r2SCAN run on amorphous InGaZnO4 (cooled at 270 K/ps), In atom (bonded to 6 O; 3.22 Å from the defect) at an O vacancy holding one H (charge -1; as H on metal; the missing O was bonded to 1 In, 1 Ga and 1 Zn; nearest metals Zn at 1.5 Å, Ga at 2.0 Å, In at 2.8 Å, In at 3.2 Å and Ga at 3.3 Å) (remark: not checked against measurements; a learned potential made the glass; it may ionize in a larger cell; metals trap two of the electrons, and in HSE06 such forms are almost never as stable as charge +1; without the cell's charged background, about 0.2 eV higher per unit of positive charge; with the core hole its sign may differ) finished: initial-state contribution to the In 1s binding energy shift from the average over In atoms in the defect-free film = 0.06 eV, ΔEB(In 1s, initial state) with respect to the same site in the defect-free cell = 0.04 eV